amorphous HfO2 with adsorbed O-Ru(C6H6)(chd·H)* (OH density 6.7 per nm²) from the addition of Ru(C6H6)(chd) to O-H* with no gas-phase byproduct, reaction Ru(C6H6)(chd·H)* + H2 → RuH(C6H6)* + chd·H2, supercell area of 1.19 nm² / optB88-vdW//r2SCAN+rVV10 (remark: not checked against measurements; a lower path may exist; one patch of a glass that a learned potential made; other bonds change too) / activation barrier relative to the adsorbed state: 0.81 eV / ETS relative to the separated reactants: 0.65 eV
bare W(110) slab, reaction C8H18O3P* → C8H18O2P* + O* at a full inhibitor layer of octylphosphonic acid (bound by OctPO3H2 → PC8H18O3* + ½ H2; 5.4 per nm²), supercell area of 1.48 nm² / optB88-vdW//r2SCAN+rVV10 (remark: r2SCAN+rVV10 missed its lab check on layers' densities and losses; an unconfirmed saddle; the saddle covers only part of the step) / reaction barrier: 0.98 eV
Cu(100) with 0.5 ML Cl in fourfold hollows, c(2×2), reaction Cl* + MoO2Cl2 → MoO2Cl3* (bound by one of its O in the place of that Cl), supercell area of 1.01 nm² / r2SCAN+rVV10 (remark: this method missed its lab check on barriers; a higher saddle may lie on the way; the saddle may be that of another motion) / activation barrier relative to the adsorbed state: 0.80 eV / ETS relative to the separated reactants: 0.37 eV
bare (100) face of TiN, reaction Hf(OtBu)4 → Hf(OtBu)3* + OtBu* (Hf(OtBu)4 = tetrakis(tert-butoxo)hafnium), supercell area of 1.78 nm² / r2SCAN+rVV10 (remark: this method missed its lab check on barriers; crowded by its periodic images) / activation barrier relative to the adsorbed state: 1.93 eV / ETS relative to the separated reactants: -1.79 eV
bare Ru(0001) slab, reaction C6H9* + H2O → BuCCH + OH* at a full inhibitor layer of 1-hexyne (bound by BuCCH → C6H9* + ½ H2; 6.3 per nm²), supercell area of 1.57 nm² / rev-vdW-DF2//r2SCAN+rVV10 (remark: r2SCAN+rVV10 missed its lab check on layers' densities and losses; a higher saddle may lie on the way; a lower path may exist) / activation barrier relative to the adsorbed state: 1.45 eV / ETS relative to the separated reactants: 1.33 eV
amorphous Si3N4 with 4.3 NH2 and 4.3 NH per nm², carrying the product of N-H* + Ru(cymene)(chd) → N-Ru(cymene)(chd·H)*, reaction Ru(cymene)(chd·H)* + H2 → Ru(chd·H)(H2)* + cymene (with the co-reactant's H-H bond parted), supercell area of 1.16 nm² / HSE06-D3(BJ)//r2SCAN+rVV10 (remark: not checked against measurements; a lower path may exist; crowded by its periodic images; its edge-sharing tetrahedra may be unusually reactive; one patch of a glass that a learned potential made; the reference surface relaxed to a lower form; the saddle covers only part of the step; the slab has a lower form; the surface rearranged as it relaxed) / activation barrier relative to the adsorbed state: 0.89 eV / ETS relative to the separated reactants: 0.75 eV
Si(100)-(2×1), with one NH2 and one H on each dimer, and every NH2 on the same side of the row, reaction Mo(CO)6 → MoC6O6(NH2)* (in which the surface's Si-N bond parts, with what it took from the surface in brackets), 1.18 nm² cell / ωB97M-V//r2SCAN+rVV10 (remark: r2SCAN+rVV10 missed its lab check on barriers) / activation barrier relative to the adsorbed state: 1.51 eV / ETS relative to the separated reactants: 0.93 eV
bare Mo(110) slab, reaction MoO2Cl2 → MoO2Cl2* (between the inhibitors) at a full inhibitor layer of hexanethiol (bound by HexSH → C6H13S* + ½ H2; 5.9 per nm²), less one molecule per cell,, supercell area of 1.54 nm² / r2SCAN+rVV10 (remark: not checked against measurements; the adsorbed precursor is ionized, so this holds only at about one per cell; the inhibitors move aside, over an unknown barrier; the reference layer relaxed to a lower form; the top may be a constrained point on the way into the layer) / activation barrier relative to the adsorbed state: 0.70 eV
H-terminated Si0.5Ge0.5(100)-(2×1) (one H per dimer atom), reaction RuCp2 → Ru(C5H5)* + C5H5* (RuCp2 = bis(cyclopentadienyl)ruthenium), supercell area of 1.22 nm² / optB88-vdW//r2SCAN+rVV10 (remark: r2SCAN+rVV10 missed its lab check on barriers; a lower path may exist; one random arrangement of the alloy; other bonds change too; the saddle covers only part of the step) / activation barrier relative to the adsorbed state: 2.81 eV / ETS relative to the separated reactants: 2.12 eV
dried a-SiO2 with strained, exposed Si sites and 1.4 free OH/nm², reaction O-H* + RuCp2 → O-Ru(C5H5)* + CpH (RuCp2 = bis(cyclopentadienyl)ruthenium), supercell area of 1.45 nm² / ωB97M-V//r2SCAN+rVV10 (remark: r2SCAN+rVV10 missed its lab check on barriers; one patch of a glass that a learned potential made; the slab has a lower form) / activation barrier relative to the adsorbed state: 2.26 eV / ETS relative to the separated reactants: 1.41 eV
amorphous WO3 with 4.1 OH per nm² (a model of tungsten's native oxide), carrying the product of O-H* + Ru(dmbd)(CO)3 → O-Ru(CO)3(dmbd·H)*, reaction Ru(CO)3(dmbd·H)* + H2 → Ru(CO)2(dmbd·H)(H2)* + CO, supercell area of 1.46 nm² / rev-vdW-DF2//r2SCAN+rVV10 (remark: not checked against measurements; one patch of a glass that a learned potential made; the ligand could probably leave far faster unaided; the saddle may be that of another motion) / activation barrier relative to the adsorbed state: 1.40 eV / ETS relative to the separated reactants: 1.28 eV
amorphous Al2O3 with 7.2 OH per nm², reaction C8H11O2Si* + H* → C6H6 + C2H6O2Si* at a full inhibitor layer of trimethoxy(phenyl)silane (bound by SiPh(OMe)3 + H* → SiC8H11O2* + CH4O; 1.8 per nm²), 1.11 nm² cell / rev-vdW-DF2//r2SCAN+rVV10 (remark: r2SCAN+rVV10 missed its lab check on layers' densities and losses; one patch of a glass that a learned potential made; the slab has a lower form) / reaction barrier: 1.40 eV / energy of reaction to the separated products: 1.33 eV